Calculated properties

Crystal  System  Theory  Remark  net atomic charge on the attacked Si (Bader) [e]  Partial charge (Bader) on the leaving O [e]  Bader charge of the sulfur from the molecule [e]  Partial charge (Bader) on the transferred H [e]
amorphous Si2N2O  reaction Si-O + H2S → Si-SH + H-O of one molecule with one Si-O bond, at one 1.64 Å bond picked as typical, with the attacked Si bonded to 1 O and 3 N, and the leaving O to 2 Si at an angle of 114° to the bond, with the molecule beside it, before it reacts  r2SCAN+rVV10  a learned potential made the glass; other bonds change too  3.15  -1.64  -0.01  0.04